First-principles data

* a-HfO$_2$ slab with 6.7 surface OH per nm², reaction HfCl4 → HfCl3* + Cl* at a full inhibitor layer of 1,3-dimethylimidazol-2-ylidene (bound by IMe + H* → C5H9N2*; 0.8 per nm²), in-plane cell area 1.19 nm², pressure of the gas 10 Pa: transition-state theory on rev-vdW-DF2//r2SCAN+rVV10 (remark: not checked against measurements; from a constrained structure, not a true saddle; no saddle was found; one patch of a glass that a learned potential made; with estimated vibrations) base-10 logarithm of the per-site forward rate in s⁻¹ at 250 °C, assuming no reverse reaction 4.1